Computed values

crystal, symmetry, system, theory, remark, "dE_m/dε for in-plane biaxial strain, (001) plane (ε > 0 in tension) [meV/%]", "strain sensitivity of the diffusion (migration) barrier, ∂Em/∂ε, uniaxial stress along [100], tension positive [meV/%]"
theta-aluminium oxide, C2/m, "diffusion of interstitial Ta, path: the lowest for long-range travel along one line, charge +2", hybrid DFT (HSE06), a rival form or path lies close; the supercell may bias an open shell's anisotropy; not checked against measurements, 10, -57